Computed values

PBEsol gives the band of the Si-O stretch of OH bonded to Si (mixed with the bend of OH bonded to Si; motion of the slab's own bonds; the lower in wavenumber of 2 such; 3 modes per cell) at the reacting site after the step O-MoOCl3* + H → O-MoOCl2* + HCl (earlier: MoOCl4 binds at O-H and loses Cl as HCl) on hydroxylated α-cristobalite SiO2(101) (single silanols, 4.9 OH/nm²) (1.6 nm² surface cell) (remark: not checked against measurements; the product may have lower forms) an infrared intensity (per cell, field normal to the surface) of 21 km/mol.